DFT results

(101)-oriented alpha-cristobalite SiO2 with 4.9 Q3 Si-OH surface sites per nm², band of the O-H stretch of hydrogen-bonded OH bonded to Si (mixed with the O-H stretch of hydrogen-bonded OH bonded to Ge; the lower in wavenumber of 2 such; one mode per cell) at the reacting site before the step Ge-O-H* + HfCl4 → Ge-O-HfCl3* + HCl (earlier: GeCl4 binds at O-H and loses Cl as HCl, then H2O replaces the grafted group's Cl with OH, releasing HCl (three times)), in-plane cell area of 1.6 nm²; rev-vdW-DF2 (remark: not checked against measurements); infrared intensity per cell for polarization perpendicular to the surface 93 km/mol